DFT results

According to DFT-r2SCAN, a dilute Te impurity in C40 TaSi2 (space group No. 180) (remark: it replaces Si; with a chemical potential of -0.22 eV for the replaced atom) has an enthalpy of dissolution of the solute from its elemental form of 2.37 eV.

At the r²SCAN+rVV10 with HSE06 band edges level, a P vacancy (V_{P}) in Zn4P6S18 (space group No. 12) (on the 4i (0.02, 0, 0.85) site) shows an E_ZPL (hole capture, initial charge 0) of 1.40 eV and a Franck–Condon shift for hole capture at charge 0 of 1.39 eV.

At the r²SCAN with HSE06 band edges level, a N dopant on an O site (N_{O}) in barium tantalum oxide (Ba5Ta4O15) (space group No. 164) (3e site (0.5, 0, 0)) shows an emission FWHM at 300 K for electron capture in charge state 0 of 0.68 eV.

According to r²SCAN+rVV10, VOSe (space group No. 156) has a minimum V–O interatomic distance of 1.94 Å and a minimum V–Se interatomic distance of 2.54 Å.

According to r²SCAN+rVV10 with HSE06 band edges, a Nd dopant on a Cd site (Nd_{Cd}) in SnCdAg2SeS3 (space group No. 8) (Δμ at the growth limit of lowest defect ΔHf) has an E_f(q = +1, EF = E_VBM) of 0.74 eV, an E_f(q = 0, EF = E_VBM) of 1.85 eV and an E_f(q = -1, EF = E_VBM) of 3.42 eV.

According to r²SCAN with HSE06 band edges, Er on Pd's site in MgPdPt2O6 (space group Cmmm) (in equilibrium with the phases into which the crystal would decompose) (remark: further charges may be stable) has an E_f(q = +1, EF = E_VBM) of 2.30 eV.

According to r²SCAN with HSE06 band edges, interstitial S (S_{i}) in orthorhombic Cu3AsS4 (Δμ at the growth limit of lowest defect ΔHf) (remark: further charges may be stable) has a defect formation energy at mid-gap of 2.11 eV.

According to r²SCAN with HSE06 band edges, a Te dopant on an As site (Te_{As}) in titanium rhodium iridium arsenide (Ti2RhIrAs2) (space group No. 6) (Wyck. 1a, frac. coords. 0.37 0 0.12, most defect-favoring growth limit) (remark: further charges may be stable) has an E_f(q = +1, EF = E_VBM) of -0.31 eV and an E_f(q = 0, EF = E_VBM) of 1.41 eV.

According to DFT-HSE06, the (102) surface of MgGa2SiAs4 (space group I-42m) (ending in MgGa2SiAs4 over MgGa2SiAs4, from the bulk band edges) has an ionisation energy of 5.5 eV.

According to DFT-r2SCAN, a neutral Pt vacancy (V_{Pt}) in magnesium platinum phosphide (MgPt5P) (space group No. 123) (4i site at (0, 0.5, 0.29), Pt-rich conditions) has a formation energy without structural relaxation of 1.56 eV and a Δμ_tot of 0.0 μ_B.

According to r²SCAN with HSE06 band edges, an Al dopant on a Si site (Al_{Si}) in BaGeSi3O9 (space group No. 188) (remark: further charges may be stable) has an unpaired-electron count n_unp at a net charge of 0 of 1 and an unpaired-electron count n_unp at a net charge of -1 of 0.00.

According to DFT-HSE06, the (110) surface plane of vanadium oxide (VO2) (space group No. 87) (terminated by O over V, from the bulk band edges) has an ionisation energy of 7.3 eV.

At the DFT-r2SCAN level, alpha-CaH2(101) surface (terminated by CaH over H) shows an average surface stress (fxx + fyy)/2 (positive in tension) of -0.2 N/m.

At the r²SCAN with HSE06 band edges level, interstitial Se (Se_{i}) in zinc-blende ZnSe (space group No. 216) shows a ZPL energy for electron capture by the +1 charge state of 1.93 eV, a relaxation energy for electron capture in charge state +1 of 0.24 eV, an avg. phonon energy (e⁻ capture at q = +1) of 25 meV, a lower-bound estimate of the Huang–Rhys parameter S for electron trapping in charge state +1 of 9.7, a classical barrier for nonradiative electron capture in the +1 charge state of 2.96 eV and a luminescence peak if a centre of charge +1 captures an electron radiatively of 1.69 eV.

According to DFT-HSE06, the (100) surface of spinel Sn3N4 (space group Fd-3m) (ending in half a plane of Sn over 2 N, from the bulk band edges) has a conduction band minimum below the vacuum level of 4.5 eV.

At the DFT-r2SCAN level, migration of the Cr interstitial in corundum Al2O3 (triply positive, unpaired electrons: 3) (remark: 1 of the search's elastic bands or relaxations gave no result, which could hide a lower path; this method missed its lab check) shows an E_mig for diffusion along [0 0 1] of 3.34 eV.

According to DFT-r2SCAN, the (10-11) surface plane of hafnium niobium gallium carbide (HfNbGaC) (space group No. 164) (terminated by Ga over Nb and C) has a workfunction of 4.1 eV.

According to DFT-r2SCAN, a dilute B dopant on a Si site (B_{Si}) in Mn5Si3-type Zr5Si3 (space group No. 193) has an enthalpy of solution at saturation of 1.35 eV and a ΔV of -7.4 Å³ per solute atom.

According to r²SCAN+rVV10, a pair of Al_In and In_Al antisite defects in barium indium aluminum telluride (BaInAlTe4) (space group No. 125) (charge: 0) has an energy cost of swapping two nearby atoms of 0.01 eV.

According to RPA+ on HSE06's orbitals, migration of the Au interstitial in zinc-blende BAs (singly positive) (remark: this method missed its lab check) has a three-dimensional diffusion barrier of 0.66 eV.

According to DFT-r2SCAN, tantalum boride (Ta3B2) (space group No. 127) has a computed E_gap with SO coupling of 0.00 eV.

At the r²SCAN+rVV10 level, the (110) surface plane of zinc manganese aluminum selenide (ZnMnAl4Se8) (space group No. 81) (terminated by ZnAlSe2 (out of ZnMnAl2Se4) over Al2Se4, from the bulk band edges) shows an ionisation energy of 6.5 eV.

At the DFT-r2SCAN level, a random solid solution of V0.762Mo0.238Si2 (space group No. 180) shows an average Mo–Si bond length of 2.61 Å and an average V–Si bond length of 2.57 Å.

According to r²SCAN with HSE06 band edges, an Al dopant on a Zn site (Al_{Zn}) in strontium zinc nitride (Sr2ZnN2) (space group No. 139) has an unpaired-electron count n_unp at a net charge of +1 of 0.00 and an unpaired-electron count n_unp at a net charge of 0 of 1.

At the r²SCAN+U level, a random solid solution of Ti0.5V0.5O2 (space group No. 51) (remark: The cell didn't keep the structure that is given, since the atoms of one kind of site moved 0.16 Å together, so its values are those of a distorted form) shows a mean atomic volume of 10 Å3/atom.

According to DFT-HSE06, antisite C on the Si sublattice complexed with a Ga dopant on a Si site (C_{Si}–Ga_{Si}) in 4H-SiC (remark: shallow levels aren't counted) has a highest stable charge state of 0 e and a lowest stable net charge of -1 e.

According to DFT-r2SCAN, the (010) surface plane of sodium zinc sulfide (Na2ZnS2) (space group No. 72) (terminated by Na over S, from the bulk band edges) has an ionisation energy of 5.0 eV.

At the DFT-r2SCAN level, the (310) surface plane of calcium palladium titanium oxide (CaPd3Ti4O12) (space group No. 204) (terminated by O over 2 Ti (out of Pd2Ti2) and O and, on the other side, terminated by 2 Pd (out of Pd2Ti2) over 3 O) shows a surface energy γ̄ (mean of top and bottom surfaces) of 1.11 J/m2 and a tensile surface stress averaged over both faces and all in-plane directions of 1.6 N/m.

According to DFT-r2SCAN, a random solid solution of Sr3.5Ca0.5IrO6 (space group No. 167) has a mean atomic volume of 15 Å3/atom.

At the DFT-r2SCAN level, the (001) surface plane of hafnium niobium carbide (Hf4NbC4) (space group No. 87) (terminated by Hf4NbC4 over Hf4NbC4) shows an outward relaxation of surface Hf atoms relative to the slab center of -0.08 Å, an outward relaxation of surface C atoms relative to the slab center of 0.04 Å and an outward relaxation of surface Nb atoms relative to the slab center of -0.14 Å.

According to DFT-HSE06, the (011) surface of BaCuScSeS2 (space group Cmcm) (ending in Cu over SeS, from the bulk band edges) has an ionisation energy of 5.5 eV.

According to r²SCAN with HSE06 band edges, Nb on Mo's site in Mg2Mo3O8 (space group P63mc) has an E_ZPL (hole capture, initial charge -1) of 1.81 eV, a Franck–Condon shift for hole capture at charge -1 of 0.61 eV, a mean energy of the phonons coupled to hole capture by a centre of charge -1 of 65 meV, a lower bound on the Huang–Rhys factor S for hole capture in charge state -1 of 9.3, a classical nonradiative hole-trapping barrier (defect charge -1 before capture) of 0.60 eV and an Eem (radiative h⁺ capture, initial charge -1) of 1.20 eV.